According to r2SCAN+rVV10, orthorhombic ordered Hg₀.₅Cd₀.₅S (Pmn2₁, No. 31) has an effective mass of electrons along the crystallographic a axis of 0.090 m_0, an electron effective mass along the c axis of 0.096 m_0 and an electron effective mass me* along the b direction of 0.098 m_0.
According to r2SCAN+U, hexagonal PbCd₂Ni₆Te₃O₁₈ (P6₃/m, No. 176) has a net magnetic moment μ of 0.00 μ_B/atom.
According to DFT-r2SCAN, orthorhombic Rb₂BaPuO₅ (Immm, No. 71) has a Pu–O nearest-neighbor distance of 2.02 Å, a Rb–O nearest-neighbor distance of 2.83 Å and a Ba–O nearest-neighbor distance of 2.99 Å.
At the DFT-r2SCAN level, rhombohedral Ag₃Bi₃SnS₈ (R3̄m, No. 166) shows a mean Ag Bader volume of 18.8 Å³, a mean Bi Bader volume of 22.2 Å³, a mean Sn Bader volume of 14.8 Å³ and a mean S Bader volume of 26.1 Å³.